{"compound": "intermetallic La3Mg4Lu", "space_group": "P4/mmm, no. 123", "system": "+2.25% biaxial strain in the (001) plane, other dimensions held", "method": "DFT (PBEsol)", "calculated energy gap [eV]": 0.00}
{"compound": "PtN2O2", "space_group": "R-3m, no. 166", "system": "-2.4% uniaxial strain along [1-100]", "method": "HSE06+D3(BJ)", "strong-absorption edge at α = 10 × 10⁴ cm⁻¹ [eV]": 3.929, "reflectivity at 589 nm [%]": 14.27, "index of refraction at 589 nm": 2.214, "optical constant k at λ = 589 nm": 0.000, "index of refraction at 193 nm": 1.696, "optical constant k at λ = 193 nm": 1.616}
{"compound": "strontium calcium selenide (SrCa5Se6)", "space_group": "C2/m, no. 12", "method": "MGGAC", "direction-averaged hole mass m_h (harmonic mean) [m_e]": 0.497}
{"compound": "C18H10Cl2P2", "space_group": "P2_1/c, no. 14", "method": "DD-r²SCANH", "calculated lowest direct band-gap energy E_dir [eV]": 4.482}
{"compound": "intermetallic WNi5PtCu5", "space_group": "Cm, no. 8", "system": "at 10 GPa", "method": "DFT (PBEsol)", "atomic volume [Å³ per atom]": 11.1}
{"compound": "MgGa2GeO6", "space_group": "R-3", "method": "HSE06 hybrid DFT", "strong-absorption edge at α = 10 × 10⁴ cm⁻¹ [eV]": 6.194, "reflectivity at 589 nm [%]": 7.743, "index of refraction at 589 nm": 1.771, "optical constant k at λ = 589 nm": 0.000, "index of refraction at 193 nm": 2.026, "optical constant k at λ = 193 nm": 0.162}
{"compound": "Ge9C", "space_group": "I-4, no. 82", "method": "GFN1-xTB (tight binding)", "atomic volume [Å³ per atom]": 21.5}
{"compound": "titanium niobium vanadium nitride (Ti3Nb2V2N7)", "space_group": "R3m, no. 160", "method": "r2SCAN meta-GGA", "lattice constant a [Å]": 2.998, "c-axis length [Å]": 51.92, "mass density [g cm⁻³]": 6.526, "avg. NN distance r_NN [Å]": 2.108, "minimum distance from Nb to its nearest neighbors [Å]": 2.194, "longest Nb bond length in the first coordination shell [Å]": 2.212}